DFT results

- FrPdSe2 in Cmcm: HSE06 hybrid DFT average DOS within approximately ±0.2 eV of the Fermi level 0.757 states/eV per atom
- Ni7Ge in Fm-3m: HSE06 hybrid DFT average DOS within approximately ±0.2 eV of the Fermi level 0.369 states/eV per atom, spin polarization near EF -33.74 %, largest atomic spin magnetic moment 0.846 μ_B
- InTi2C MAX phase: r2SCAN-L average DOS within approximately ±0.2 eV of the Fermi level 0.321 states/eV per atom
- VZr in P4/nmm: HSE03 average DOS within approximately ±0.2 eV of the Fermi level 0.763 states/eV per atom, average Fermi velocity 3.418 10⁵ m/s
- Ni2PtRu3 in P3m1: HSE06 hybrid DFT (remark: doubtful: the cell isn't fully relaxed) average DOS within approximately ±0.2 eV of the Fermi level 0.450 states/eV per atom, spin polarization near EF 1.69 %, largest atomic spin magnetic moment 1.251 μ_B
- Mo6B3C in Amm2: r2SCAN+D3(BJ)-ATM+SOC average DOS within approximately ±0.2 eV of the Fermi level 0.471 states/eV per atom
- WN in Cm: MGGAC average DOS within approximately ±0.2 eV of the Fermi level 0.111 states/eV per atom
- SnCu2Na2Te4 in C2/m: DFT (PBEsol) average DOS within approximately ±0.2 eV of the Fermi level 0.345 states/eV per atom, VRH shear modulus G 13.01 GPa, Young's modulus (Voigt–Reuss–Hill average) 34.42 GPa, Poisson's ratio (Voigt–Reuss–Hill average) 0.322, polycrystalline longitudinal sound velocity 2.953 km/s, vt (polycrystal) 1.512 km/s
- SnPd in P6_3/mmc, cell parameters taken from AuSn: DFT (PBEsol) average DOS within approximately ±0.2 eV of the Fermi level 0.521 states/eV per atom, average Fermi velocity 7.929 10⁵ m/s, orientationally averaged unscreened plasma frequency 6.863 eV, in-plane Drude plasma frequency 7.600 eV, c-axis Drude plasma frequency 5.077 eV, ρ0λ averaged over transport directions 9.684 10⁻¹⁶ Ω m²
- Pt2ZrS2Te4 in P3m1, P = 1 GPa: optPBE-vdW average DOS within approximately ±0.2 eV of the Fermi level 0.460 states/eV per atom
- ordered Ba0.75Ca0.25 in Cmmm: MS1 average DOS within approximately ±0.2 eV of the Fermi level 1.284 states/eV per atom
- GaRh2Mg in Fm-3m: r2SCAN+SOC average DOS within approximately ±0.2 eV of the Fermi level 0.276 states/eV per atom, average Fermi velocity 8.101 10⁵ m/s
- MoW2TaP4 in Amm2: DFT (PBEsol) average DOS within approximately ±0.2 eV of the Fermi level 0.377 states/eV per atom, VRH shear modulus G 144.5 GPa, Young's modulus (Voigt–Reuss–Hill average) 361.6 GPa, Poisson's ratio (Voigt–Reuss–Hill average) 0.251, polycrystalline longitudinal sound velocity 6.288 km/s, vt (polycrystal) 3.625 km/s
- Cu2LiY3 in P4/mmm, cell parameters taken from Y3PdCu2: HSE06 hybrid DFT average DOS within approximately ±0.2 eV of the Fermi level 0.489 states/eV per atom
- AlGeTe2 in R-3m, cell parameters taken from InGeTe2: HSE06 hybrid DFT average DOS within approximately ±0.2 eV of the Fermi level 0.350 states/eV per atom, average Fermi velocity 8.322 10⁵ m/s
- Cu5AgRu2 in P4/mmm: MS1 average DOS within approximately ±0.2 eV of the Fermi level 0.455 states/eV per atom